Computed values

| formula | symmetry | system | functional | remark | result |
|---|---|---|---|---|---|
| BiSn₂Cu₆Sb | P6̄m2, No. 187 | - | PBEsol | doubtful: the k-mesh, or the interpolation on it, may be too coarse | density of states within about 0.2 eV of the Fermi level 0.329 states/eV per atom |
| AgRh₃La₂ | R3̄m, No. 166 | - | LDA | - | density of states within about 0.2 eV of the Fermi level 0.652 states/eV per atom |
| In2BPAs2 | Imm2 | - | revTPSS | - | density of states within about 0.2 eV of the Fermi level 0.060 states/eV per atom |
| Rh2Al3 | P-3m1 | - | TPSS | - | density of states within about 0.2 eV of the Fermi level 0.569 states/eV per atom |
| Al₄IrNiLu₂ | Amm2, No. 38 | - | vdW-DF | - | density of states within about 0.2 eV of the Fermi level 0.525 states/eV per atom |
| Cd3HgTe4 | Pm-3m | - | LDA | - | density of states within about 0.2 eV of the Fermi level 0.464 states/eV per atom |
| In₃AgIr₂Y₃ | P6̄2m, No. 189 | pressurized to 8 GPa | LDA | - | density of states within about 0.2 eV of the Fermi level 0.633 states/eV per atom |
| Si₄CN₃ | Cmmm, No. 65 | - | WC | - | density of states within about 0.2 eV of the Fermi level 0.243 states/eV per atom |
| Y2Ni4AlSi3 | P-4m2 | +1.6% biaxial strain in the (001) plane | r2SCAN | doubtful | density of states within about 0.2 eV of the Fermi level 0.491 states/eV per atom |
| BiSn₆As | R3m, No. 160 | - | LDA | - | density of states within about 0.2 eV of the Fermi level 0.442 states/eV per atom |
| Co₂Cu₂In₃Sb₃ | P3m1, No. 156 | - | HSE06 | - | density of states within about 0.2 eV of the Fermi level 0.341 states/eV per atom |
| Ni₂W | Cmcm, No. 63 | (001)-plane biaxial strain: +2% | PBEsol | - | density of states within about 0.2 eV of the Fermi level 0.737 states/eV per atom; energy relative to the unstrained cell 15.10 meV/atom; mean in-plane stress, positive in tension 9.858 GPa |
| Sn₂Cu₃Ag₃ | Pmmm, No. 47 | - | HSE06 | - | density of states within about 0.2 eV of the Fermi level 0.225 states/eV per atom |
| gallium(III) antimonide | I4̄m2, No. 119 | - | PBEsol | - | density of states within about 0.2 eV of the Fermi level 0.382 states/eV per atom; mean Fermi velocity 12.25 10⁵ m/s; energy relative to the wurtzite structure 118.5 meV/atom |
| Li₂Au₂La | I4/mmm, No. 139 | +1.6% equibiaxial strain in (001), other strain components zero | PBEsol | - | density of states within about 0.2 eV of the Fermi level 0.488 states/eV per atom; energy relative to the unstrained cell 4.159 meV/atom; mean in-plane stress, positive in tension 1.950 GPa |
| Nb2TaV2Al | C2/m | +3% shear strain between [001] and [010] | AM05 | - | density of states within about 0.2 eV of the Fermi level 0.979 states/eV per atom |